First-principles data

Crystal & System & Functional & Remark & Shortest bond from adsorbate Mo to surface Mo [angstrom] & Minimum adsorbate–surface F–Mo distance [angstrom] & Minimum adsorbate–surface P–Mo distance [angstrom] & r$_{max}$(Mo–P), adsorbate-internal bonds [angstrom] & r$_{max}$(F–P), adsorbate-internal bonds [angstrom] \\
\hline
Mo(PF3)5 adsorbed on Mo(110) precovered with 4.6 N per nm² & 1.75 nm² cell & rev-vdW-DF2 & the layer rearranges into a higher form than its reference, and a lower one may exist; an adsorbed state may be short-lived; the search may have missed a lower arrangement of the layer & 2.69 & 2.29 & 2.35 & 3.05 & 1.72 \\